Computed values

compound & system & theory & remark & result \\
\hline
the gas-phase reaction GeMe2(OMe)2 → GeMe(OMe)2 + Me & - & a collision-limit estimate on CCSD(T)//PBE0-D3(BJ) & not checked against measurements & maximum possible log10 k∞ at 200 °C, k∞ in s⁻¹ -19.1; maximum possible log10 k∞ at 300 °C, k∞ in s⁻¹ -12.4; maximum possible log10 k∞ at 400 °C, k∞ in s⁻¹ -7.8 \\
the gas-phase reaction Ni(vtms)(CO)3 → Ni(CO)3 + SiMe3(vinyl) & vtms: vinyltrimethylsilane & a collision-limit estimate on ωB97M-V//PBE0-D3(BJ) & not checked against measurements; unsure, as CCSD(T) disagrees & maximum possible log10 k∞ at 200 °C, k∞ in s⁻¹ 11.3; maximum possible log10 k∞ at 300 °C, k∞ in s⁻¹ 12.7 \\
the gas-phase reaction [In(OtBu)]2 → 2 In(OtBu) & - & a collision-limit estimate on ωB97M(2)//PBE0-D3(BJ) & not checked against measurements & maximum possible log10 k∞ at 200 °C, k∞ in s⁻¹ 3.5; maximum possible log10 k∞ at 300 °C, k∞ in s⁻¹ 6.4; maximum possible log10 k∞ at 400 °C, k∞ in s⁻¹ 8.4 \\
gas-phase reaction Ga(CH2Ph)Cl2 → GaCl2 + CH2Ph & - & a collision-limit estimate on ωB97M(2)//PBE0-D3(BJ) & not checked against measurements & maximum possible log10 k∞ at 200 °C, k∞ in s⁻¹ -10.3; maximum possible log10 k∞ at 300 °C, k∞ in s⁻¹ -5.1; maximum possible log10 k∞ at 400 °C, k∞ in s⁻¹ -1.4 \\
gas-phase reaction [GaH2(OEt)]2 → 2 GaH2(OEt) & - & a collision-limit estimate on CCSD(T)//PBE0-D3(BJ) & not checked against measurements & maximum possible log10 k∞ at 200 °C, k∞ in s⁻¹ -1.6; maximum possible log10 k∞ at 300 °C, k∞ in s⁻¹ 2.2; maximum possible log10 k∞ at 400 °C, k∞ in s⁻¹ 4.8 \\
the gas-phase reaction Sn(OEt)2 → Sn(OEt) + OEt & - & a collision-limit estimate on PBE0-D3(BJ) & not checked against measurements & maximum possible log10 k∞ at 200 °C, k∞ in s⁻¹ -15.9; maximum possible log10 k∞ at 300 °C, k∞ in s⁻¹ -9.7; maximum possible log10 k∞ at 400 °C, k∞ in s⁻¹ -5.2 \\
gas-phase reaction Zn(OtBu)2 → Zn(OtBu) + OtBu & - & a collision-limit estimate on PBE0-D3(BJ) & not checked against measurements & maximum possible log10 k∞ at 200 °C, k∞ in s⁻¹ -17.9; maximum possible log10 k∞ at 300 °C, k∞ in s⁻¹ -11.3; maximum possible log10 k∞ at 400 °C, k∞ in s⁻¹ -6.6 \\
gas-phase reaction Co(acac)(CO)2 → Co(CO)2 + acac & acac: acetylacetonato & a collision-limit estimate on CCSD(T)//PBE0-D3(BJ) & not checked against measurements; a ground state's spin is unsure & maximum possible log10 k∞ at 200 °C, k∞ in s⁻¹ -20.3; maximum possible log10 k∞ at 300 °C, k∞ in s⁻¹ -13.5; maximum possible log10 k∞ at 400 °C, k∞ in s⁻¹ -8.7 \\
gas-phase reaction BiH → Bi + H & - & a collision-limit estimate on ωB97M(2)//PBE0-D3(BJ) & not checked against measurements; spin-orbit coupling is treated only roughly & maximum possible log10 k∞ at 200 °C, k∞ in s⁻¹ -7.8; maximum possible log10 k∞ at 300 °C, k∞ in s⁻¹ -3.8; maximum possible log10 k∞ at 400 °C, k∞ in s⁻¹ -0.9 \\
gas-phase reaction SeBr2 → SeBr + Br & - & a collision-limit estimate on ωB97M-V//PBE0-D3(BJ) & not checked against measurements & maximum possible log10 k∞ at 200 °C, k∞ in s⁻¹ -4.6; maximum possible log10 k∞ at 300 °C, k∞ in s⁻¹ -1.0; maximum possible log10 k∞ at 400 °C, k∞ in s⁻¹ 1.4 \\
the gas-phase reaction IrF5 → IrF4 + F & - & a collision-limit estimate on PBE0-D3(BJ) & not checked against measurements & maximum possible log10 k∞ at 200 °C, k∞ in s⁻¹ -3.0; maximum possible log10 k∞ at 300 °C, k∞ in s⁻¹ 0.3; maximum possible log10 k∞ at 400 °C, k∞ in s⁻¹ 2.7 \\
gas-phase reaction Ir(acac)(CO)2 → Ir(acac)(CO) + CO & acac: acetylacetonato & a collision-limit estimate on ωB97M(2)//PBE0-D3(BJ) & not checked against measurements & maximum possible log10 k∞ at 200 °C, k∞ in s⁻¹ -13.8; maximum possible log10 k∞ at 300 °C, k∞ in s⁻¹ -8.1; maximum possible log10 k∞ at 400 °C, k∞ in s⁻¹ -4.2 \\
gas-phase reaction Ti(OMe)4(NH3) → Ti(OMe)4 + NH3 & - & a collision-limit estimate on ωB97M-V//PBE0-D3(BJ) & not checked against measurements & maximum possible log10 k∞ at 200 °C, k∞ in s⁻¹ 12.3; maximum possible log10 k∞ at 300 °C, k∞ in s⁻¹ 13.0 \\
gas-phase reaction Si(NH2)4 → Si(NH2)3 + NH2 & - & a collision-limit estimate on CCSD(T)//PBE0-D3(BJ) & not checked against measurements & maximum possible log10 k∞ at 200 °C, k∞ in s⁻¹ -32.6; maximum possible log10 k∞ at 300 °C, k∞ in s⁻¹ -23.5; maximum possible log10 k∞ at 400 °C, k∞ in s⁻¹ -17.1 \\
gas-phase reaction Mo(O)Et4 → Mo(O)Et3 + Et & - & a collision-limit estimate on ωB97M(2)//PBE0-D3(BJ) & not checked against measurements & maximum possible log10 k∞ at 200 °C, k∞ in s⁻¹ 4.9; maximum possible log10 k∞ at 300 °C, k∞ in s⁻¹ 7.7; maximum possible log10 k∞ at 400 °C, k∞ in s⁻¹ 9.7 \\
gas-phase reaction TaO(NEtMe)3 → TaO(NEtMe)2 + NEtMe & - & a collision-limit estimate on PBE0-D3(BJ) & not checked against measurements & maximum possible log10 k∞ at 200 °C, k∞ in s⁻¹ -19.9; maximum possible log10 k∞ at 300 °C, k∞ in s⁻¹ -12.8; maximum possible log10 k∞ at 400 °C, k∞ in s⁻¹ -7.9 \\